First-principles data

According to transition-state theory on optB88-vdW//r2SCAN+rVV10, the reaction Hf(NMe2)4 → C8H23HfN4* + H* (by C-H scission; Hf(NMe2)4 = tetrakis(dimethylamido)hafnium) at a full inhibitor layer of butylamine (bound by BuNH2 → C4H10N* + ½ H2; 6.1 per nm²) on clean W(110) (1.48 nm² periodic slab, gas held at 10 Pa) (remark: not checked against measurements; from a constrained structure, not a true saddle; the inhibitors move aside, over an unknown barrier; with estimated vibrations) has an Arrhenius activation energy at 250 °C, relative to the adsorbed state of 7.04 eV, a lg(k/s⁻¹) for the reaction starting from the adsorbed state, 250 °C of -59.3 and a log10 of the fraction of impinging molecules that react at 250 °C of -72.0.
At the transition-state theory on r2SCAN+rVV10 level, the reaction OH* + OctSH → C8H17S* + H2O (OctSH = 1-octanethiol) on amorphous Al2O3 with 7.2×10¹⁴ OH/cm² (2.22 nm² periodic slab, gas held at 10 Pa) (remark: this method missed its lab check on sticking probabilities; a lower path may exist; one patch of a glass that a learned potential made; the slab has a lower form) shows an Arrhenius activation energy at 250 °C, relative to the adsorbed state of 1.03 eV, a log10 of the pre-exponential factor for the reaction from the adsorbed state in s⁻¹ at 250 °C of 12.1, a lg(k/s⁻¹) for the reaction starting from the adsorbed state, 250 °C of 2.1, a common logarithm of the rate coefficient for the reverse process (per second) at 250 °C of 11.8 and a log10 of the fraction of impinging molecules that react at 250 °C of -5.8.
At the transition-state theory on rev-vdW-DF2//r2SCAN+rVV10 level, the reaction MoH(C5H5)2* + H2 → MoH2(C5H5)2* + H* (with that H on an atom that held the fragment) on amorphous SiO2 with 4.1 OH per nm², carrying the product of O-H* + MoCp2H2 → O-MoH(C5H5)2* + H2 (1.45 nm² periodic slab, gas held at 10 Pa) (remark: not checked against measurements; an approximate top, which may be no true saddle; one patch of a glass that a learned potential made; the precursor's own reaction is doubtful; the slab has a lower form) shows an Arrhenius activation energy at 250 °C, relative to the adsorbed state of 1.21 eV, a lg(k/s⁻¹) for the reaction starting from the adsorbed state, 250 °C of 0.0 and a log10 of the site-normalized forward reaction rate in s⁻¹ at 250 °C, treating the reaction as irreversible of -7.5.
At the transition-state theory on rev-vdW-DF2//r2SCAN+rVV10 level, the reaction Hf(NMe2)4 → C8H23HfN4* + H* (by C-H scission; Hf(NMe2)4 = tetrakis(dimethylamido)hafnium) at a full inhibitor layer of butanal (bound by butanal → C4H7O* + ½ H2; 5.9 per nm²), less one molecule per cell, on clean Mo(110) (1.54 nm² periodic slab, gas held at 10 Pa) (remark: not checked against measurements; with estimated vibrations) shows an Arrhenius activation energy at 250 °C, relative to the adsorbed state of 2.05 eV, a lg(k/s⁻¹) for the reaction starting from the adsorbed state, 250 °C of -10.6 and a log10 of the fraction of impinging molecules that react at 250 °C of -24.8.
According to transition-state theory on rev-vdW-DF2//r2SCAN+rVV10, the reaction toluidine → C7H8N* + H* (by C-H scission, on the surface's metal atoms; toluidine = p-toluidine) on bare (100) face of TiN (1.16 nm² periodic slab, gas held at 10 Pa) (remark: this method missed its lab check on sticking probabilities) has an Arrhenius activation energy at 250 °C, relative to the adsorbed state of 1.48 eV, a lg(k/s⁻¹) for the reaction starting from the adsorbed state, 250 °C of -1.0, a common logarithm of the rate coefficient for the reverse process (per second) at 250 °C of 7.8 and a log10 of the fraction of impinging molecules that react at 250 °C of -7.8.
According to transition-state theory on r2SCAN+rVV10, the reaction benzaldehyde → C7H5O* + H* (by C-H scission) on clean Ru(0001) (1.01 nm² periodic slab, gas held at 10 Pa) (remark: this method missed its lab check on sticking probabilities) has an Arrhenius activation energy at 250 °C, relative to the adsorbed state of 0.34 eV, a log10 of the pre-exponential factor for the reaction from the adsorbed state in s⁻¹ at 250 °C of 13.1, a lg(k/s⁻¹) for the reaction starting from the adsorbed state, 250 °C of 9.8, a common logarithm of the rate coefficient for the reverse process (per second) at 250 °C of 7.9 and a log10 of the fraction of impinging molecules that react at 250 °C of 0.0.
At the transition-state theory on optB88-vdW//r2SCAN+rVV10 level, the reaction Ru(dmbd)(CO)3 → Ru(dmbd)(CO)2* + CO* (Ru(dmbd)(CO)3 = tricarbonyl(2,3-dimethylbutadiene)ruthenium) at a full inhibitor layer of 3-hexyne (bound by hexyne → C6H9* + ½ H2; 2.7 per nm²) on bare Cu(111) (1.48 nm² cell, gas at 10 Pa) (remark: not checked against measurements; with estimated vibrations) shows an Arrhenius activation energy at 250 °C, relative to the adsorbed state of 1.81 eV, a lg(k/s⁻¹) for the reaction starting from the adsorbed state, 250 °C of -6.3, a common logarithm of the rate coefficient for the reverse process (per second) at 250 °C of 4.5 and a log10 of the site-normalized forward reaction rate in s⁻¹ at 250 °C, treating the reaction as irreversible of -14.3.
At the transition-state theory on rev-vdW-DF2//r2SCAN+rVV10 level, the reaction MoOCl4 → MoOCl3* + Cl* on clean Co(0001) (0.84 nm² periodic slab, gas held at 10 Pa) (remark: this method missed its lab check on sticking probabilities; a lower path may exist; its electronic state is in doubt; the adsorbed molecule has a nearly broken bond; with estimated vibrations) shows an Arrhenius activation energy at 250 °C, relative to the adsorbed state of 0.23 eV, a lg(k/s⁻¹) for the reaction starting from the adsorbed state, 250 °C of 10.3 and a log10 of the site-normalized forward reaction rate in s⁻¹ at 250 °C, treating the reaction as irreversible of 4.2.